AgYO2 [R-3m] was studied in GGA-PBE (remark: doubtful: the cell is unstable against strain in DFT), where its elastic stiffness constant C11 equals 212.9 GPa, its elastic stiffness constant C12 equals 89.77 GPa, its elastic stiffness constant C13 equals 62.58 GPa, its elastic stiffness constant C33 equals 107.1 GPa and its elastic stiffness constant C44 equals -12.08 GPa. TiWNiCu [P4mm, no. 99] was studied in PET-OMat-S (machine-learned potential), where its elastic stiffness constant C11 equals 174.1 GPa, its elastic stiffness constant C12 equals 224.8 GPa, its elastic stiffness constant C13 equals 164.8 GPa, its elastic stiffness constant C33 equals 246.4 GPa and its elastic stiffness constant C44 equals 80.46 GPa.